Computed values

crystal	symmetry	case	method	binding energy of the lowest singlet exciton by the Bethe-Salpeter equation [eV]	height of the first bright exciton above the lowest singlet [meV]	separation of the lowest singlet from the first that isn't dark [meV]	total oscillator strength of the first bright exciton [per nm³]	best-polarised oscillator strength of the first bright exciton [per nm³]	height of the lowest singlet exciton above the lowest triplet [meV]
potassium molybdate(VI) (K2MoO4)	No. 12	gap: G0W0	the Bethe-Salpeter equation (on r2SCAN's bands)	3.039	362	362	0.10	0.3	417.2